First-principles data

When a S–H defect pair (S_O–H_i) in beta-gallium oxide (#12) (on the O site with 3 Ga neighbours at a mean 1.91 Å, net spin 0 μB at charge +3 and 1 μB at charge +2) is calculated with DFT-HSE06 (remark: a lower electronic state was found; one charge is never the lowest (negative U); the pair isn't bound at some charges; from an extrapolated curve; such values missed their lab check), the E(q = +2, Req of q = +3) − E(q = +2, Req of q = +2) is 2.50 eV.
When an In vacancy near the interface of Al2O3 on cation-terminated In0.5Ga0.5As(001) (9.3 Å into the In0.5Ga0.5As from interface 2, the lower cation-terminated (001) face of In0.5Ga0.5As against Al2O3, at a site bonded to 4 As) is calculated with TASK (remark: one site in one model; one charge is only metastable; the defect moves or rebonds away from this site; not converged with the cell's size; the same calculation in HSE06 missed its lab check), the defect transition level (0/-1) above EV of In0.5Ga0.5As is -0.23 eV.
We ran HISS on Nb on Hf's site near the interface of monoclinic HfO2(001) on amorphous SiO2 (1.0 Å into the monoclinic HfO2 from interface 2, at a site bonded to 7 O, Fermi level at the VBM of monoclinic HfO2, against bcc Nb and hcp Hf) (remark: one site in one model; a hybrid's energy for a metal is a doubtful reference; not checked against measurements) and found that its defect formation energy in charge state +1 is -1.35 eV, its defect formation energy in charge state 0 is 3.18 eV and its defect formation energy in charge state -1 is 8.91 eV.
When an O atom (bonded to 1 In and 2 Ga at 1.82 to 2.15 Å) in amorphous 1:2:1 indium-gallium-zinc oxide (defect-free, quenched sample 7) is calculated with r2SCAN with semicore states (remark: such values missed their lab check; a learned potential made the glass), the ¹⁷O quadrupolar coupling constant C_Q is 6.38 MHz.